DFT results

rev-vdW-DF2 run on the reaction SiHCl3* → SiHCl2* + Cl* on Si-terminated CoSi2(111) precovered with 0.7 iPr-dad per nm², 1.49 nm² cell, iPr-dad: 1,4-diisopropyl-1,4-diazabutadiene finished: length of the breaking Cl-Si bond in the transition state = 2.22 angstrom, rigid-slab imaginary frequency at the first-order saddle point, given as a positive number = 69 cm-1, total net Bader charge of the adsorbed species in the TS geometry = -0.44 e, ZPE(TS) − ZPE(reactant state) = -0.04 eV
rev-vdW-DF2 run on formation of SiI* and Cl* from adsorbed SiClI on (010)-oriented ScSi with Sc/Si surface termination (Miller indices for c < a < b) (remark: the saddle is mainly another motion than the bond's breaking) finished: length of the breaking Cl-Si bond in the transition state = 2.20 angstrom, rigid-slab imaginary frequency at the first-order saddle point, given as a positive number = 34 cm-1, total net Bader charge of the adsorbed species in the TS geometry = -1.19 e, ZPE(TS) − ZPE(reactant state) = 0.00 eV